hybrid DFT (HSE06) gives a Li–Mg defect pair (Liᵢ–Mg_Si) in α-quartz silica (charge 0, spin 1/2, about C1 symmetry, nucleus: Si with 4 O at 1.60 to 1.63 Å, 3.73 Å from the atom with the most spin) (remark: the isotropic part lacks core polarization) a principal ²⁹Si hyperfine value (smallest in size) of 1.66 MHz, a principal ²⁹Si hyperfine value (middle in size) of 2.63 MHz and a principal ²⁹Si hyperfine value (largest in size) of 2.79 MHz.
r2SCAN+rVV10 predicts that an S vacancy with added 2 H near the interface of amorphous HfO2 on monolayer WS2 (1.5 Å into the monolayer WS2 from interface 1) (remark: one site in one model; its depth differs with its charge; the same calculation in HSE06 missed its lab check) has a transition level above valence band of monolayer WS2 (0/-1) of 1.68 eV.
RPBE on r2SCAN geometries predicts that Pt solute in TiSi (titanium monosilicide) in No. 62 (rich limits set by the pure elements or spontaneous vacancies, ignoring other compounds) (remark: not checked against measurements) has an equilibrium activation energy of diffusion as an interstitial, from its most stable site (Ti-rich) of 5.52 eV and an equilibrium activation energy of diffusion as an interstitial, from its most stable site (Si-rich) of 4.08 eV.
G0W0@ωB97X-D3(BJ)//ωB97X-D3(BJ) gives gaseous SiH(NCO) (name: hydrido(isocyanato)silicon) (remark: not checked against measurements) a binding energy of occupied level 7 (counted from the highest, with levels of like energy grouped) of 20.1 eV, a binding energy of occupied level 8 (counted from the highest, with levels of like energy grouped) of 29.2 eV and a binding energy of occupied level 9 (counted from the highest, with levels of like energy grouped) of 34.3 eV.
r2SCAN+rVV10 predicts that the band of the torsion of OH bonded to Hf (mixed with the Hf-O stretch of OH bonded to Hf; one mode per cell) at the reacting site before the step O-H* + InMe3 → O-InMe2* + CH4 on hydroxylated (1̄11) surface of monoclinic HfO₂ with 2.3 terminal OH/nm² and 2.3 bridging OH/nm² (1.3 nm² cell) (remark: not checked against measurements) has an infrared intensity (per cell, field normal to the surface) of 61 km/mol.
hybrid DFT (HSE06) predicts that an O vacancy with added F near the interface of monoclinic HfO₂(001) on amorphous SiO₂ (0.2 Å into the monoclinic HfO2 from interface 1) (remark: one site in one model; the defect moves or rebonds away from this site; its depth differs with its charge) has a net spin moment (charge state +1) of 0.00 μB, a length of the F atom's shortest bond, to Si (charge state +1) of 1.600 Å and an intrinsic atomic orbital (IAO) charge of the F atom (charge state +1) of -0.53 e.
hybrid DFT (HSE06) gives an F-decorated N dangling bond with two Si neighbours near the interface of Si₃N₄ on the polar surfaces of GaN (1.8 Å into the amorphous Si3N4 from interface 2, the N face, (000-1), of GaN against Si3N4) (remark: one site in one model; this method missed its lab check) an isotropic N-14 hyperfine coupling of the atom with the most spin (charge state +1) of 36.2 MHz.
hybrid DFT (HSE06) gives N on Si's site near the interface of pseudomorphic Si0.75Ge0.25 on Si(001) (7.9 Å into the Si0.75Ge0.25 from interface 1, at a site bonded to 1 Ge + 3 Si) (remark: one site in one model) a net spin moment (charge state -1) of 0.00 μB, a length of the N atom's shortest bond, to Si (charge state -1) of 1.813 Å and an intrinsic atomic orbital (IAO) charge of the N atom (charge state -1) of -0.99 e.